Calculated properties

r2SCAN+rVV10 gives the reaction [C4H9O3P]H* + Hf(NMe2)4 → [C4H9O3P]Hf(NMe2)3* + HNMe2 (Hf(NMe2)4 = tetrakis(dimethylamido)hafnium) at a full inhibitor layer of butylphosphonic acid (bound by BuPO3H2 + OH* → PC4H10O3* + H2O; 5.4 per nm²) on a-Al2O3 (7.2 OH/nm²) (1.11 nm² cell) (remark: not checked against measurements; one patch of a glass that a learned potential made; the reference layer relaxed to a lower form; the slab has a lower form; the top may be a constrained point on the way into the layer) a transition-state energy (relative to the separated reactants) of 0.31 eV. vdW-DF2 gives CoCp2 adsorbed on bare Cu(111) (coverage 1.14 per nm², intact) (remark: the same calculation in r2SCAN+rVV10 missed its lab check) an adsorption energy (negative if bound) of -0.72 eV. DFT (r2SCAN) gives a hydrogen–phosphorus defect pair (H_i–P_Si) in zincblende Si0.5Ge0.5 (an ordered alloy, charge 0, C3v symmetry, atom: the defect's P, with 1 H and 4 Ge as neighbours) (remark: may depend on the cell's size and k-points) a single-atom (Einstein) wavenumber (stiffest axis, with all other atoms held) of 364 cm-1, a single-atom (Einstein) wavenumber (middle axis, with all other atoms held) of 364 cm-1 and a single-atom (Einstein) wavenumber (softest axis, with all other atoms held) of 339 cm-1. DFT (r2SCAN) gives B on Sb's site in AlSb [F-43m] (charge -2) a displacement of B from the lattice site of 0.00 Å. r2SCAN + T-matrix and Boltzmann transport predicts that oxygen-site nitrogen (N_O) in cubic In2O3 (neutral, 1 unpaired electron, 1e20 defects/cm³) (remark: this method missed its lab check; leaves out scattering by the defect's spin or reorientation) has a reduction of the lattice thermal conductivity at 300 K of 5.9 % and an added thermal resistivity at 300 K of 4.7 m K/kW. HSE06 ΔSCF on r2SCAN+rVV10 geometries predicts that a C atom (bonded to 3 H and Al) of intact adsorbed AlMeCl2 on a-SiO2 (4.1 OH/nm²) (coverage 0.69 per nm²) (remark: its lab check passed, but had no case like this; one small patch, and a learned potential made the glass; the surface is metastable, as it has a lower form) has a core-level C 1s binding energy (from the vacuum level of the adsorbate-free surface, calibrated to one measured line) of 289.09 eV. DFT (r2SCAN) predicts that an O atom (bonded to 3 In and 1 Zn; 2.65 Å from the defect) at interstitial H (charge -1; as H on metal; nearest metals Zn at 1.7 Å, Zn at 1.8 Å, In at 3.1 Å, In at 3.4 Å and Zn at 3.7 Å) in low-density non-crystalline InGaZnO4 (mass density 5.24 g/cm³) (remark: such values missed their lab check; a learned potential made the glass; the structure isn't a minimum in HSE06; usually not the lowest form at this charge; includes a lasting rearrangement of the glass) has a quadrupole coupling C_Q of ¹⁷O of -2.31 MHz and a field-gradient asymmetry η of 0.66. dielectric-dependent range-separated hybrid r2SCAN gives N on S's site in free-standing monolayer WSSe (Janus 2H) (remark: such values missed their lab check) a transition level above valence band (+1/0) of 0.26 eV, a transition level below conduction band (+1/0) of 2.51 eV, a transition level relative to the vacuum level (+1/0) of -5.86 eV, a transition level above valence band (0/-1) of 1.29 eV, a transition level below conduction band (0/-1) of 1.47 eV and a transition level relative to the vacuum level (0/-1) of -4.82 eV. r2SCAN+rVV10 gives polar orthorhombic (Pca21) ZrO2 with Tm on 12.5% of the cation sites and compensating vacancies on 3.12% of the O sites (stress-free, one quasi-random Zr28Tm4O62 cell) a mean static permittivity (at fixed strain) of 30.3, a static permittivity along the long axis a (at fixed strain) of 24.9, a static permittivity along b (at fixed strain) of 27.4 and a static permittivity along the polar axis c (at fixed strain) of 38.7. DFT (r2SCAN) predicts that an O atom (bonded to 1 In and 2 Ga; 2.99 Å from the defect) at an O vacancy holding one H (charge -1; as H on metal; the missing O was bonded to 1 In and 2 Ga; nearest metals Ga at 1.9 Å, Ga at 2.1 Å, In at 2.2 Å, In at 3.5 Å and Ga at 3.7 Å) in amorphous In-Ga oxide (In:Ga = 1:1) (remark: such values missed their lab check; a learned potential made the glass; metals trap two of the electrons, and in HSE06 such forms are almost never as stable as charge +1) has a quadrupole coupling C_Q of ¹⁷O of 4.91 MHz and a field-gradient asymmetry η of 0.52. ωB97M-V/C-PCM//B3LYP-D4 gives the hydrolysis of the Si–O bond of Si(CH3)3-OCH2CH3 in aqueous solution (3 further explicit waters, in pure water, direct path with no adduct) (remark: this method missed its lab check) a Gibbs energy of the reactant complex relative to the separated reactants (25 °C) of 26.4 kJ/mol, a Gibbs energy of the transition state relative to the separated reactants (Si-O forms, Si-O breaks and 4 H transfers, 25 °C) of 150.7 kJ/mol and a Gibbs energy of the product complex relative to the separated reactants (25 °C) of 15.2 kJ/mol. DFT (r2SCAN) predicts that diffusion of the Pd_Rh-V_Rh complex in Rh (path: the lowest for long-range travel) (remark: a rival form or path lies close; the same calculation in PBEsol missed its lab check) has a lowest principal value of the saddle's elastic dipole less the ground state's orientation average (positive if it expands the crystal) of -0.5 eV, a middle principal value of the saddle's elastic dipole less the ground state's orientation average (positive if it expands the crystal) of 2.8 eV and a highest principal value of the saddle's elastic dipole less the ground state's orientation average (positive if it expands the crystal) of 13.6 eV. r2SCAN+rVV10 gives an unsupported (101) nanosheet comprising 8 cationic layers of t-HfO2 (P42/nmc) (indexed on a 3.6 × 3.6 × 5.2 Å cell, in-plane lattice relaxed, with areas as cut, bare) (remark: not checked against measurements; the film left that phase as it relaxed, and what it became depends on the search) a mean bond length of O bound to 3 cations (at the surface) of 2.12 Å, a mean Bader charge of O bound to 3 cations (at the surface) of -1.32 e, a mean bond length of O bound to 4 cations (at the surface) of 2.17 Å and a mean Bader charge of O bound to 4 cations (at the surface) of -1.34 e. collision-limit rate theory on PBE0-D3(BJ)//ωB97X-D3(BJ) gives the abstraction reaction SiH4 + Br → SiH3 + HBr in the gas phase (remark: no saddle was found, and the real rate may be far lower) a log10 of an upper bound on the rate constant in cm³ molecule⁻¹ s⁻¹ (100 °C, high-pressure limit) of -9.4, a log10 of an upper bound on the rate constant in cm³ molecule⁻¹ s⁻¹ (200 °C, high-pressure limit) of -9.3, a log10 of an upper bound on the rate constant in cm³ molecule⁻¹ s⁻¹ (300 °C, high-pressure limit) of -9.3 and a log10 of an upper bound on the rate constant in cm³ molecule⁻¹ s⁻¹ (400 °C, high-pressure limit) of -9.2. DFT (r2SCAN) predicts that a free-standing (111) nanofilm (thickness 1.23 nm) of CoSi2 [Fm-3m] (12 atomic layers, both faces Si-terminated and cut 0.77 Å above the next Co layer, with 8.2 N atoms/nm² adsorbed in an ordered layer on the top face) (remark: the adsorbed layer is unstable against desorbing as molecules) has a height of N above the film's highest atom of 0.49 Å, a shortest distance from adsorbed N to Si of 1.74 Å and a shortest distance from adsorbed N to Co of 1.91 Å. ωB97M-V/SMD//B3LYP-D4 predicts that the second intermediate in the aqueous cleavage of the Ge-O bond of Ge(OH)3-OGe(OH)3 (a cluster model of GeO2) by acetic acid (3 further explicit waters, etchant at 1 mol/L, associative path; at this point: adduct) has a Ge-O Wiberg bond order (bond to the leaving group) of 0.39, an intrinsic atomic orbital charge on the central Ge of 1.73 e and an intrinsic atomic orbital charge on the leaving O of -0.80 e. HSE06 on r2SCAN geometries predicts that a Zn atom (neighbours O at 1.95, 1.97, 1.98 and 2.00 Å; nearest metal Zn at 2.72 Å; 4.87 Å from the defect) at an O vacancy holding one H (charge 0; as H on metal; the missing O was bonded to 2 Ga and 2 Zn; nearest metals Ga at 1.8 Å, Ga at 1.8 Å, Zn at 2.3 Å, Zn at 2.3 Å and Zn at 3.5 Å) in amorphous oxide of Ga and Zn in the atomic ratio 1:1 (remark: a learned potential made the glass; this form is never the stable one in HSE06) has a net s spin on the atom (in its PAW sphere) of 0.004 electrons, a net p spin on the atom (in its PAW sphere) of 0.003 electrons and a net d spin on the atom (in its PAW sphere) of 0.001 electrons. hybrid DFT (HSE06) gives one N atom replacing one O atom in amorphous Ga-Zn oxide (Ga:Zn atomic ratio 1:5) (mean over 4 sites with 1 Ga + 3 Zn around the replaced O) (remark: a learned potential made the glass; not checked against measurements, and a related check on crystals missed) a reaction energy of filling the O vacancy (negative if favourable) (from ½N2, charge 0 when empty and -1 when filled, Fermi level at the conduction band minimum) of -0.01 eV and a reaction energy of filling the O vacancy (negative if favourable) (from ½N2, charge +2 when empty and -1 when filled, Fermi level at the conduction band minimum) of -1.05 eV. DFT (r2SCAN) gives O segregant at the Σ3 (112)[1-10] STGB in bcc W (one solute atom per 0.74 nm²) (remark: not checked against measurements) a free-surface segregation energy from an interstitial site in bulk W (negative if bound) (solute at its most stable site on either fracture surface) of -5.46 eV. RPBE gives the (212) twin interface in beta-tin (remark: the same calculation in r2SCAN missed its lab check; may depend on the cell's size; the boundary is a wide layer) a grain boundary energy of 0.187 J/m². ωB97M-V//ωB97X-D3(BJ) predicts that the gas-phase dissociation AlH2(NH3) → AlH2 + NH3 (remark: not checked against measurements) has a bond dissociation energy at 0 K of 0.92 eV. DFT (r2SCAN) gives an O atom (bonded to 2 In and 2 Zn; 3.29 Å from the defect) at interstitial H (charge -1; as a hydroxyl; nearest metals Zn at 2.4 Å, Zn at 2.5 Å, Zn at 2.6 Å, Zn at 2.6 Å and Zn at 2.7 Å) in amorphous oxide of In and Zn in the atomic ratio 1:3 (remark: such values missed their lab check; a learned potential made the glass; it may ionize in a larger cell; metals trap two of the electrons, and in HSE06 such forms are almost never as stable as charge +1) a quadrupole coupling C_Q of ¹⁷O of -2.50 MHz and a field-gradient asymmetry η of 0.35. ωB97M(2)//PBE0-D3(BJ) predicts that the gas-phase reaction WF5(NCO) → WF5 + NCO (remark: not checked against measurements) has a bond dissociation enthalpy at 298 K of 364.9 kJ/mol. r2SCAN+rVV10 predicts that interstitial Si in wurtzite CdSe [P63mc] (remark: the guest may have taken a host atom's site) has a distance from the Si atom to its nearest neighbour, Se (charge +4) of 2.28 Å.